Calculated properties

Na₃B₆O₁₀Cl (space group P2₁2₁2₁) | r²SCAN | energy spacing of the two uppermost valence bands: 0.00 eV
Tb₃CuSiSe₇ (space group P6₃) | r²SCAN | energy spacing of the two uppermost valence bands: 0.00 eV